Simulation summary

We ran r²SCAN+U on USrKCl6 (P-31c, trigonal) and found that its K 3p PDOS per atom integrated over occupied states is 6.0, its occupied K 3p band center relative to the valence band maximum is -14.16 eV, its U 6d PDOS per atom integrated over occupied states is 1.6, its U 5f PDOS per atom integrated over occupied states is 3.2, its occupied U 5f band center relative to the valence band maximum is -0.06 eV and its Cl 3p PDOS per atom integrated over occupied states is 5.6.
When MoWBiNaO8 (I-4, tetragonal) is calculated with r2SCAN meta-GGA, the Bi 6s PDOS per atom integrated over occupied states is 1.8, the occupied Bi 6s band center relative to the valence band maximum is -7.98 eV, the Bi 6p PDOS per atom integrated over occupied states is 1.1, the occupied Bi 6p band center relative to the valence band maximum is -4.32 eV, the W 5d PDOS per atom integrated over occupied states is 3.1 and the occupied W 5d band center relative to the valence band maximum is -4.19 eV.
When Sc4CBr4Cl (C2/m) is calculated with r²SCAN+rVV10, the Cl 3p PDOS per atom integrated over occupied states is 5.6 and the Cl 3p-band center vs. EF (occupied states) is -5.79 eV.
We ran r²SCAN+rVV10 on anti-Th3P4-type Nd4Sb3 and found that its Nd 5d PDOS per atom integrated over occupied states is 2.3, its Nd 5d-band center vs. EF (occupied states) is -2.14 eV, its Sb 5s PDOS per atom integrated over occupied states is 1.5, its Sb 5s-band center vs. EF (occupied states) is -9.51 eV, its Sb 5p PDOS per atom integrated over occupied states is 3.7 and its Sb 5p-band center vs. EF (occupied states) is -2.76 eV.
We ran r2SCAN meta-GGA on Ga2ZnPtLa (Imm2, orthorhombic) and found that its La 5d PDOS per atom integrated over occupied states is 2.1, its La 5d-band center vs. EF (occupied states) is -2.52 eV, its La 4f PDOS per atom integrated over occupied states is 0.2, its La 4f-band center vs. EF (occupied states) is -1.76 eV, its Pt 5d PDOS per atom integrated over occupied states is 9.0 and its Pt 5d-band center vs. EF (occupied states) is -3.42 eV.
When PtNiFe (Cc, monoclinic) is calculated with r2SCAN meta-GGA, the Fe 3d PDOS per atom integrated over occupied states is 6.5, the Fe 3d-band center vs. EF (occupied states) is -3.48 eV, the Ni 3d PDOS per atom integrated over occupied states is 8.8, the Ni 3d-band center vs. EF (occupied states) is -1.89 eV, the Pt 5d PDOS per atom integrated over occupied states is 9.1 and the Pt 5d-band center vs. EF (occupied states) is -3.92 eV.
We ran r²SCAN+rVV10 on MgCuTl2Cl5 (Cmc21, orthorhombic) and found that its Tl 6s PDOS per atom integrated over occupied states is 1.9, its occupied Tl 6s band center relative to the valence band maximum is -4.74 eV, its Tl 6p PDOS per atom integrated over occupied states is 0.8, its Cu 3d PDOS per atom integrated over occupied states is 9.8, its occupied Cu 3d band center relative to the valence band maximum is -0.83 eV and its Cl 3p PDOS per atom integrated over occupied states is 5.6.
We ran r2SCAN meta-GGA on Ca2Pt8Si (Amm2) and found that its Pt 5d PDOS per atom integrated over occupied states is 9.1, its Pt 5d-band center vs. EF (occupied states) is -3.19 eV, its Si 3p PDOS per atom integrated over occupied states is 2.8 and its Si 3p-band center vs. EF (occupied states) is -4.30 eV.
When C10H14N3O8P (P-1) is calculated with r²SCAN+rVV10, the C 2p PDOS per atom integrated over occupied states is 2.9, the occupied C 2p band center relative to the valence band maximum is -4.74 eV, the H 1s PDOS per atom integrated over occupied states is 0.6, the occupied H 1s band center relative to the valence band maximum is -4.97 eV, the P 3p PDOS per atom integrated over occupied states is 2.1 and the occupied P 3p band center relative to the valence band maximum is -4.23 eV.
We ran r2SCAN meta-GGA on L12 Pt3Mn (Pm-3m, cubic) and found that its Mn 3d PDOS per atom integrated over occupied states is 5.5, its Mn 3d-band center vs. EF (occupied states) is -2.84 eV, its Pt 5d PDOS per atom integrated over occupied states is 9.0 and its Pt 5d-band center vs. EF (occupied states) is -3.46 eV.
When Ga2Au2MgCa (P-3m1, trigonal) is calculated with r2SCAN meta-GGA, the Au 5d PDOS per atom integrated over occupied states is 9.6, the Au 5d-band center vs. EF (occupied states) is -5.26 eV, the Ga 4s PDOS per atom integrated over occupied states is 1.5, the Ga 4s-band center vs. EF (occupied states) is -6.52 eV, the Ga 4p PDOS per atom integrated over occupied states is 2.9 and the Ga 4p-band center vs. EF (occupied states) is -2.94 eV.
We ran r2SCAN meta-GGA on RaLi4P2 (R-3m, rhombohedral) and found that its P 3p PDOS per atom integrated over occupied states is 4.9 and its occupied P 3p band center relative to the valence band maximum is -1.26 eV.
When marcasite NaO2 is calculated with r2SCAN meta-GGA, the O 2p PDOS per atom integrated over occupied states is 4.3 and the occupied O 2p band center relative to the valence band maximum is -4.44 eV.
We ran r²SCAN+rVV10 on C4H6O2N2 (Pc, monoclinic) and found that its C 2p PDOS per atom integrated over occupied states is 2.5, its occupied C 2p band center relative to the valence band maximum is -4.87 eV, its H 1s PDOS per atom integrated over occupied states is 0.6, its occupied H 1s band center relative to the valence band maximum is -5.48 eV, its O 2p PDOS per atom integrated over occupied states is 4.7 and its occupied O 2p band center relative to the valence band maximum is -2.99 eV.
When AuNiV4C2 (P-6m2, hexagonal) is calculated with r2SCAN meta-GGA, the C 2p PDOS per atom integrated over occupied states is 3.3 and the C 2p-band center vs. EF (occupied states) is -4.68 eV.
We ran r²SCAN+rVV10 on Bi2PtKCs (Pmma, orthorhombic) and found that its Cs 5p PDOS per atom integrated over occupied states is 6.0, its occupied Cs 5p band center relative to the valence band maximum is -9.92 eV, its K 3p PDOS per atom integrated over occupied states is 6.0, its occupied K 3p band center relative to the valence band maximum is -14.86 eV, its Pt 5d PDOS per atom integrated over occupied states is 9.2 and its occupied Pt 5d band center relative to the valence band maximum is -2.35 eV.
When PdV2C (R-3m, rhombohedral) is calculated with r2SCAN meta-GGA, the V 3d PDOS per atom integrated over occupied states is 3.8, the V 3d-band center vs. EF (occupied states) is -2.72 eV, the Pd 4d PDOS per atom integrated over occupied states is 9.2, the Pd 4d-band center vs. EF (occupied states) is -3.45 eV, the C 2p PDOS per atom integrated over occupied states is 3.3 and the C 2p-band center vs. EF (occupied states) is -4.84 eV.
We ran r2SCAN meta-GGA on Mg24Tm5 (I-43m, cubic) and found that its Tm 5d PDOS per atom integrated over occupied states is 2.7 and its Tm 5d-band center vs. EF (occupied states) is -1.29 eV.
We ran r2SCAN meta-GGA on Ni9Zr2Ca (R-3m, rhombohedral) and found that its Zr 4d PDOS per atom integrated over occupied states is 3.2, its Zr 4d-band center vs. EF (occupied states) is -2.78 eV, its Ni 3d PDOS per atom integrated over occupied states is 8.9 and its Ni 3d-band center vs. EF (occupied states) is -2.07 eV.
When BiTiHfAs (P-6m2, hexagonal) is calculated with r2SCAN meta-GGA, the Bi 6p PDOS per atom integrated over occupied states is 3.6, the Bi 6p-band center vs. EF (occupied states) is -2.94 eV, the As 4s PDOS per atom integrated over occupied states is 1.5, the As 4s-band center vs. EF (occupied states) is -12.07 eV, the As 4p PDOS per atom integrated over occupied states is 3.8 and the As 4p-band center vs. EF (occupied states) is -4.17 eV.
When HgAg2Na2Cl6 (C2/m, monoclinic) is calculated with r²SCAN+rVV10, the Ag 4d PDOS per atom integrated over occupied states is 9.9, the occupied Ag 4d band center relative to the valence band maximum is -1.68 eV, the Hg 5d PDOS per atom integrated over occupied states is 10, the occupied Hg 5d band center relative to the valence band maximum is -5.96 eV, the Cl 3p PDOS per atom integrated over occupied states is 5.6 and the occupied Cl 3p band center relative to the valence band maximum is -2.61 eV.
We ran r²SCAN+rVV10 on NbLiRb2S4 (P-1, triclinic) and found that its Rb 4p PDOS per atom integrated over occupied states is 6.0, its occupied Rb 4p band center relative to the valence band maximum is -9.85 eV, its Nb 4d PDOS per atom integrated over occupied states is 3.9, its S 3p PDOS per atom integrated over occupied states is 4.8 and its occupied S 3p band center relative to the valence band maximum is -1.51 eV.
When ZrLa2Cs2Se6 (C2/m, monoclinic) is calculated with r²SCAN+rVV10, the Se 4p PDOS per atom integrated over occupied states is 4.8 and the occupied Se 4p band center relative to the valence band maximum is -1.37 eV.
When Y2Rh4Ga5 (Fmmm) is calculated with r2SCAN meta-GGA, the Ga 4p PDOS per atom integrated over occupied states is 2.1 and the Ga 4p-band center vs. EF (occupied states) is -3.63 eV.
We ran r2SCAN meta-GGA on PdCdKF6 (Imma, orthorhombic) and found that its K 3p PDOS per atom integrated over occupied states is 6.0, its occupied K 3p band center relative to the valence band maximum is -11.35 eV, its Cd 4d PDOS per atom integrated over occupied states is 10, its occupied Cd 4d band center relative to the valence band maximum is -6.66 eV, its Pd 4d PDOS per atom integrated over occupied states is 7.9 and its occupied Pd 4d band center relative to the valence band maximum is -2.94 eV.
We ran r2SCAN meta-GGA on AlRuLa (Pnma, orthorhombic) and found that its Al 3p PDOS per atom integrated over occupied states is 1.9 and its Al 3p-band center vs. EF (occupied states) is -2.82 eV.
We ran r2SCAN meta-GGA on In3Y5S (P63/mcm, hexagonal) and found that its Y 4d PDOS per atom integrated over occupied states is 1.9, its Y 4d-band center vs. EF (occupied states) is -1.89 eV, its In 5s PDOS per atom integrated over occupied states is 1.2, its In 5s-band center vs. EF (occupied states) is -5.39 eV, its In 5p PDOS per atom integrated over occupied states is 2.5 and its In 5p-band center vs. EF (occupied states) is -1.33 eV.
We ran r2SCAN meta-GGA on V3SiN (Cmcm) and found that its V 3d PDOS per atom integrated over occupied states is 3.9, its V 3d-band center vs. EF (occupied states) is -2.52 eV, its Si 3p PDOS per atom integrated over occupied states is 3.0, its Si 3p-band center vs. EF (occupied states) is -4.07 eV, its N 2p PDOS per atom integrated over occupied states is 4.1 and its N 2p-band center vs. EF (occupied states) is -6.36 eV.
When Bi2CmTiNbO9 (P21, monoclinic) is calculated with r2SCAN meta-GGA, the occupation number n_5f per Cm atom is 7.1, the center of gravity of occupied Cm 5f states relative to the valence band edge Ev is -0.80 eV, the Ti 3d PDOS per atom integrated over occupied states is 2.0, the occupied Ti 3d band center relative to the valence band maximum is -3.57 eV, the Nb 4d PDOS per atom integrated over occupied states is 2.5 and the occupied Nb 4d band center relative to the valence band maximum is -4.33 eV.
We ran r2SCAN meta-GGA on La4ScMg5 (P4/mmm) and found that its La 5d PDOS per atom integrated over occupied states is 2.8, its La 5d-band center vs. EF (occupied states) is -1.11 eV, its La 4f PDOS per atom integrated over occupied states is 0.1, its La 4f-band center vs. EF (occupied states) is -0.63 eV, its Sc 3d PDOS per atom integrated over occupied states is 2.0 and its Sc 3d-band center vs. EF (occupied states) is -0.89 eV.
We ran r2SCAN meta-GGA on IrAsSe (Pbca, orthorhombic) and found that its Se 4p PDOS per atom integrated over occupied states is 4.3 and its occupied Se 4p band center relative to the valence band maximum is -4.05 eV.
When WMg2AgO6 (P21/c, monoclinic) is calculated with r2SCAN meta-GGA, the Ag 4d PDOS per atom integrated over occupied states is 9.4, the occupied Ag 4d band center relative to the valence band maximum is -3.20 eV, the W 5d PDOS per atom integrated over occupied states is 3.0, the occupied W 5d band center relative to the valence band maximum is -4.96 eV, the O 2p PDOS per atom integrated over occupied states is 5.1 and the occupied O 2p band center relative to the valence band maximum is -3.01 eV.